Simulation summary

[DFT-PBEsol] Σ37 (610)[001] symmetric tilt grain boundary in CsCl-type NiAl (remark: not checked against measurements): grain boundary energy = 1.034 J/m²
[DFT-PBEsol] fcc Cu bicrystal boundary of asymmetric tilt type, 56.4° about [111], plane pair (-5 9 -4)/(-18 7 11) (remark: not checked against measurements; a lower structure may exist; sensitive to the k-points; may depend on the cell's size): grain boundary energy = 0.88 J/m²